DFT results

crystal	symmetry	case	method	remark	net spin moment [Bohr magnetons per atom]
Co3Fe2Pt5	P4/mmm, no. 123	(110) surface, 7.6 Å slab	HSE12	doubtful: the cells may be in different spin or electronic states, so their differences needn't come from the stated change	1.58
Al4CoMn8Ni3	P-43m, no. 215	-	r2SCAN meta-GGA	-	1.88
Ni2Pd5	I4/mmm, no. 139	(100) surface, 6.7 Å slab	DFT (PBEsol)	-	0.40
AgCo2Cu	I4/mmm, no. 139	(100) surface, 8.9 Å slab	HISS	doubtful: the cells may be in different spin or electronic states, so their differences needn't come from the stated change	1.01